DFT results

At the hybrid DFT (HSE06) level, a Si dangling bond (backed by three C) with added H near the interface of SiO2 on 4H-SiC(1-100) (0.4 Å into the 4H-SiC from interface 2) (remark: one site in one model; a lower structure may be missing; the defect moves or rebonds away from this site; this method missed its lab check) shows a thermodynamic transition level ε(+1/0) relative to the 4H-SiC valence band maximum of 0.18 eV.